Simulation summary

Compound  Space group  Case  Functional  Remark  Result
Bi2Sr3O4Te2  R-3m, #166  -  MACE-MPA-0+D3(BJ) (machine-learned potential)  -  V/N 21.3 Å^3/atom
AuSrP  I-4m2, #119  -  DFT (LDA)  -  mean density of states in a window of roughly ±0.2 eV centred on EF 0.197 states/eV per atom
Ti2Sr2Sb2OF2  I4/mmm, #139  under biaxial strain of +0.75% in the (001) plane  PET-OMat-S (machine-learned potential)  -  total energy per atom referenced to zero strain 1.145 meV/atom; average in-plane stress (tensile positive) 1.169 GPa
FePdS2  P-6m2  at 16 GPa  DFT (LDA)  -  mean density of states in a window of roughly ±0.2 eV centred on EF 0.821 states/eV per atom; average vF 2.840 10⁵ m/s
PbPd5P  P4/mmm, #123  -  DFT-PBEsol  doubtful: two programs disagree under PBEsol  n at 193 nm 1.457
AuNiPd6  P4/mmm, #123  (001)-layered antiferromagnetic order  DFT-r2SCAN  -  a-axis length 3.917 angstrom; lattice parameter c 7.744 angstrom; density 12.50 g cm⁻³; ⟨dNN⟩ 2.706 angstrom
C7H5Bi  Pc, #7  -  rVV10  -  lowest optical-branch frequency at the BZ center (negative for an imaginary mode) 17.76 cm^-1
Ag2CuPCl6  R3, #146  -  r2SCAN+D3(BJ)  -  ΔEf -0.62 eV per atom